First-principles data

Formula  System  Method  Remark  Result
polar orthorhombic Hf$_{0.5}$Zr$_{0.5}$O$_{2}$ whose cation sites are 12.5% Y and 6.25% Ti, with 3.12% of the O sites vacant to compensate  stress-free, one quasi-random Hf13Zr13Y4Ti2O62 cell, single domain, axis 1 the long one and 3 along the polarization as counted from fluorite  r2SCAN  not checked against measurements  e33 -0.58 C/m2; e31 -0.76 C/m2; e32 -0.65 C/m2; e15 -0.02 C/m2; e24 0.75 C/m2
polar o-phase (Pca21) Hf$_{0.5}$Zr$_{0.5}$O$_{2}$ containing uncompensated O vacancies at a site concentration of 1.56%  (001) film at -2% biaxial strain, one quasi-random Hf16Zr16O63 cell, single domain, axis 1 the long one and 3 along the polarization as counted from fluorite  r2SCAN  not checked against measurements  e33 -0.89 C/m2; e31 -0.97 C/m2; e32 -1.64 C/m2; e15 -0.06 C/m2; e24 0.82 C/m2
polar orthorhombic (Pca21) ZrO2 with Se on 1.56% of the anion sites  stress-free, Zr32O63Se cell, single domain, axis 1 the long one and 3 along the polarization as counted from fluorite  LDA  not checked against measurements  e33 -1.77 C/m2; e31 -1.21 C/m2; e32 -1.71 C/m2; e15 -0.20 C/m2; e24 0.78 C/m2
wurtzite ZnO with 33.3% Mg on the cation sublattice  (0001) film at -2% biaxial strain, one quasi-random Zn32Mg16O48 cell, single domain  r2SCAN+rVV10  not checked against measurements  e33 1.15 C/m2; e31 -0.74 C/m2; e15 -0.58 C/m2; piezoelectric modulus e$_{31}$,f of a laterally clamped film -1.29 C/m2
Pca2₁ HfO$_{2}$ with In on 12.5% and Nb on 12.5% of the cation sites  stress-free, one quasi-random Hf24In4Nb4O64 cell, single domain, axis 1 the long one and 3 along the polarization as counted from fluorite  r2SCAN  not checked against measurements  e33 -1.57 C/m2; e31 -2.89 C/m2; e32 -1.75 C/m2; e15 -0.47 C/m2; e24 0.65 C/m2
wurtzite Al$_{0.75}$Sc$_{0.25}$N with 16.7% Ga on the cation sublattice  stress-free, one quasi-random Al28Sc12Ga8N48 cell, single domain  r2SCAN  not checked against measurements  e33 1.94 C/m2; e31 -0.64 C/m2; e15 -0.26 C/m2; piezoelectric modulus e$_{31}$,f of a laterally clamped film -1.56 C/m2
C/O co-substituted wurtzite-type AlN with anion fractions x_C = 2.08% and x_O = 2.08%  stress-free, Al48CN46O cell, single domain  r2SCAN+rVV10  not checked against measurements  e33 1.36 C/m2; e31 -0.62 C/m2; e15 -0.30 C/m2; piezoelectric modulus e$_{31}$,f of a laterally clamped film -1.01 C/m2
Pca2₁ ZrO$_{2}$ with 3.12% Ca on cation sites, compensated by vacancies on 1.56% of O sites  (111) film at -2% biaxial strain, one quasi-random Zr31CaO63 cell, single domain, axis 1 the long one and 3 along the polarization as counted from fluorite  PBEsol  not checked against measurements  e33 -1.98 C/m2; e31 -0.88 C/m2; e32 -1.97 C/m2; e15 -0.11 C/m2; e24 0.76 C/m2
wurtzite GaN with 12.5% Be and 12.5% Si on the cation sublattice  stress-free, one quasi-random Ga36Be6Si6N48 cell, single domain  PBEsol  not checked against measurements  e33 0.58 C/m2; e31 -0.38 C/m2; e15 -0.25 C/m2; piezoelectric modulus e$_{31}$,f of a laterally clamped film -0.52 C/m2
Pca2₁ HfO$_{2}$ with 6.25% La on cation sites, compensated by vacancies on 1.56% of O sites  (001) film at -2% biaxial strain, one quasi-random Hf30La2O63 cell, single domain, axis 1 the long one and 3 along the polarization as counted from fluorite  PBEsol  not checked against measurements  e33 -0.87 C/m2; e31 -0.90 C/m2; e32 -1.49 C/m2; e15 -0.04 C/m2; e24 0.77 C/m2
Pca2₁ HfO$_{2}$ with 12.5% Al on cation sites, compensated by vacancies on 3.12% of O sites  (111) film at -2% biaxial strain, one quasi-random Hf28Al4O62 cell, single domain, axis 1 the long one and 3 along the polarization as counted from fluorite  r2SCAN+rVV10  not checked against measurements; a more distorted form of the stress-free polar phase is lower  e33 -3.15 C/m2; e31 -2.66 C/m2; e32 -2.32 C/m2; e15 -0.10 C/m2; e24 0.61 C/m2
polar orthorhombic (Pca21) Hf0.5Zr0.5O2 with Al on 6.25% of the cation sites, Ce on 3.12% of the cation sites and compensating vacancies on 1.56% of the O sites  stress-free, one quasi-random Zr15Hf14Al2CeO63 cell, single domain, axis 1 the long one and 3 along the polarization as counted from fluorite  r2SCAN+rVV10  not checked against measurements  e33 -1.74 C/m2; e31 -1.51 C/m2; e32 -1.63 C/m2; e15 -0.22 C/m2; e24 0.70 C/m2
wurtzite GaN with 33.3% Lu on the cation sublattice  (0001) film at -3% biaxial strain, one quasi-random Ga32Lu16N48 cell, single domain  r2SCAN+rVV10  not checked against measurements  e33 0.89 C/m2; e31 -0.63 C/m2; e15 -0.52 C/m2; piezoelectric modulus e$_{31}$,f of a laterally clamped film -1.03 C/m2
wurtzite GaN with Ca on 8.33% of the cation sites and Ti on 8.33% of the cation sites  stress-free, one quasi-random Ga40Ca4Ti4N48 cell, single domain  r2SCAN+rVV10  not checked against measurements  e33 1.14 C/m2; e31 -0.35 C/m2; e15 -0.30 C/m2; piezoelectric modulus e$_{31}$,f of a laterally clamped film -0.75 C/m2
wurtzite AlN with Zn on 8.33% of the cation sites and Zr on 8.33% of the cation sites  (0001) film at +2% biaxial strain, one quasi-random Al40Zn4Zr4N48 cell, single domain  LDA  not checked against measurements  e33 2.47 C/m2; e31 -0.61 C/m2; e15 -0.23 C/m2; piezoelectric modulus e$_{31}$,f of a laterally clamped film -1.78 C/m2
polar orthorhombic ZrO$_{2}$ whose cation sites are 6.25% Y and 3.12% Ti, with 1.56% of the O sites vacant to compensate  stress-free, one quasi-random Zr29Y2TiO63 cell, single domain, axis 1 the long one and 3 along the polarization as counted from fluorite  HSE06  not checked against measurements; functionals disagree widely  e33 -2.66 C/m2
polar orthorhombic ZrO$_{2}$ whose cation sites are 3.12% La and 3.12% Ga, with 1.56% of the O sites vacant to compensate  stress-free, one quasi-random Zr30LaGaO63 cell, single domain, axis 1 the long one and 3 along the polarization as counted from fluorite  PBEsol  not checked against measurements  e33 -1.67 C/m2; e31 -1.42 C/m2; e32 -1.90 C/m2; e15 -0.18 C/m2; e24 0.63 C/m2
Pca2₁ HfO$_{2}$ with 6.25% Y on cation sites, compensated by vacancies on 1.56% of O sites  (001) film at 0% biaxial strain, one quasi-random Hf30Y2O63 cell, single domain, axis 1 the long one and 3 along the polarization as counted from fluorite  LDA  not checked against measurements  e33 -1.40 C/m2; e31 -1.02 C/m2; e32 -1.30 C/m2; e15 -0.11 C/m2; e24 0.68 C/m2
wurtzite AlN with 8.33% Sr and 8.33% Ti on the cation sublattice  stress-free, one quasi-random Al40Sr4Ti4N48 cell, single domain  LDA  not checked against measurements  e33 1.68 C/m2; e31 -0.55 C/m2; e15 -0.40 C/m2; piezoelectric modulus e$_{31}$,f of a laterally clamped film -1.24 C/m2
wurtzite AlN with La on 8.33% of the cation sites  (0001) film at -1% biaxial strain, one quasi-random Al44La4N48 cell, single domain  r2SCAN  not checked against measurements  e33 1.28 C/m2; e31 -0.62 C/m2; e15 -0.49 C/m2; piezoelectric modulus e$_{31}$,f of a laterally clamped film -1.01 C/m2
Pca2₁ ZrO$_{2}$ with 6.25% Sc on cation sites, compensated by vacancies on 1.56% of O sites  (111) film at +2% biaxial strain, one quasi-random Zr30Sc2O63 cell, single domain, axis 1 the long one and 3 along the polarization as counted from fluorite  LDA  not checked against measurements  e33 -1.31 C/m2; e31 -1.33 C/m2; e32 -1.70 C/m2; e15 -0.17 C/m2; e24 0.91 C/m2
polar orthorhombic Hf$_{0.5}$Zr$_{0.5}$O$_{2}$ (space group Pca2₁)  (101) film at -2% biaxial strain, one quasi-random Hf16Zr16O64 cell, single domain, axis 1 the long one and 3 along the polarization as counted from fluorite  PBEsol  not checked against measurements  e33 -1.74 C/m2; e31 -1.42 C/m2; e32 -1.93 C/m2; e15 -0.24 C/m2; e24 0.70 C/m2
wurtzite Al$_{0.67}$Sc$_{0.33}$N with 8.33% Lu on the cation sublattice  stress-free, one quasi-random Al28Sc16Lu4N48 cell, single domain  LDA  not checked against measurements  e33 3.04 C/m2; e31 -0.83 C/m2; e15 -0.24 C/m2; piezoelectric modulus e$_{31}$,f of a laterally clamped film -3.43 C/m2
wurtzite AlN with 16.7% Mg and 8.33% Ta on the cation sublattice  (0001) film at +2% biaxial strain, one quasi-random Al36Mg8Ta4N48 cell, single domain  PBEsol  not checked against measurements  e33 2.51 C/m2; e31 -0.51 C/m2; e15 -0.17 C/m2; piezoelectric modulus e$_{31}$,f of a laterally clamped film -1.88 C/m2
wurtzite AlN with 16.7% Ga and 16.7% La on the cation sublattice  stress-free, one quasi-random Al32Ga8La8N48 cell, single domain  r2SCAN  not checked against measurements  e33 1.11 C/m2; e31 -0.51 C/m2; e15 -0.50 C/m2; piezoelectric modulus e$_{31}$,f of a laterally clamped film -0.87 C/m2
wurtzite Al0.67Sc0.33N with Mg on 2.08% of the cation sites and Ti on 2.08% of the cation sites  stress-free, one quasi-random Al30Sc16TiMgN48 cell, single domain  HSE06  not checked against measurements  e33 2.64 C/m2; e31 -0.70 C/m2; e15 -0.22 C/m2; piezoelectric modulus e$_{31}$,f of a laterally clamped film -2.50 C/m2
wurtzite AlN with 8.33% Y on the cation sublattice  (0001) film at +2% biaxial strain, one quasi-random Al44Y4N48 cell, single domain  LDA  not checked against measurements  e33 2.31 C/m2; e31 -0.62 C/m2; e15 -0.24 C/m2; piezoelectric modulus e$_{31}$,f of a laterally clamped film -1.63 C/m2
wurtzite GaN with Ti on 12.5% of the cation sites and compensating vacancies on 4.17% of the cation sites  stress-free, one quasi-random Ga40Ti6N48 cell, single domain  r2SCAN  not checked against measurements  e33 0.90 C/m2; e31 -0.31 C/m2; e15 -0.22 C/m2; piezoelectric modulus e$_{31}$,f of a laterally clamped film -0.58 C/m2
wurtzite Al0.83Sc0.17N with Y on 16.7% of the cation sites  stress-free, one quasi-random Al32Sc8Y8N48 cell, single domain  r2SCAN  not checked against measurements  e33 2.17 C/m2; e31 -0.70 C/m2; e15 -0.33 C/m2; piezoelectric modulus e$_{31}$,f of a laterally clamped film -1.89 C/m2
Pca2₁ HfO$_{2}$ with 3.12% Sr on cation sites, compensated by vacancies on 1.56% of O sites  (001) film at +1% biaxial strain, one quasi-random Hf31SrO63 cell, single domain, axis 1 the long one and 3 along the polarization as counted from fluorite  r2SCAN+rVV10  not checked against measurements  e33 -1.68 C/m2; e31 -2.03 C/m2; e32 -1.65 C/m2; e15 -0.39 C/m2; e24 0.47 C/m2
polar orthorhombic (Pca21) Hf0.5Zr0.5O2 with Gd on 6.25% of the cation sites and compensating vacancies on 1.56% of the O sites  (001) film at +1% biaxial strain, one quasi-random Hf15Zr15Gd2O63 cell, single domain, axis 1 the long one and 3 along the polarization as counted from fluorite  LDA  not checked against measurements  e33 -1.82 C/m2; e31 -1.38 C/m2; e32 -1.54 C/m2; e15 -0.23 C/m2; e24 0.64 C/m2
wurtzite Ga$_{0.75}$Sc$_{0.25}$N with 33.3% Al on the cation sublattice  stress-free, one quasi-random Ga20Al16Sc12N48 cell, single domain  r2SCAN  not checked against measurements  e33 1.75 C/m2; e31 -0.57 C/m2; e15 -0.26 C/m2; piezoelectric modulus e$_{31}$,f of a laterally clamped film -1.37 C/m2